compound & symmetry & method & gap slope with pressure [meV/GPa] & computed gap slope with log volume [eV] & computed least direct gap slope with log volume [eV] & hydrostatic bulk modulus [GPa] \\
\hline
Ca1 O10 Si3 Y2 & P-1 & r²SCAN & 31.4 & -2.89 & -2.77 & 91.9 \\